At the PBE+D3(BJ) level, trigonal Au5Ag6Sb3 [P3m1] (remark: doubtful: it includes the strain energy of another functional's geometry) shows a formation energy from the elements of 0.12 eV/atom.
According to r²SCAN+D3(BJ), Al4PAs3 [Pmm2] (+2% biaxial strain in the (001) plane) has a directional harmonic mean hole mass ⟨1/m_h*⟩⁻¹ of 0.293 mₑ, an E_strain of 6.500 meV atom⁻¹ and a mean biaxial stress (tension positive) of 2.349 GPa.